Calculated properties

Formula & Symmetry & System & Theory & Remark & Density of states within about 0.4 eV of the Fermi energy [states/eV per atom] \\
\hline
In4BaGe2 & P4_2/mnm & Sn at the Ge position, 1-in-8 replacement & LDA & - & 0.465 \\
Ni3Pb & Pm-3m & - & HSE06 & doubtful: the average over energy may be far from the value at the Fermi level itself, and can even change the other way & 0.571 \\